Simulation summary

1. Ca4AsSbO in I4mm: DFT-LDA enthalpy of formation -1.85 eV/atom
2. CaF4Pb in No. 141: r2SCANh cell volume per atom 15.3 Å3/atom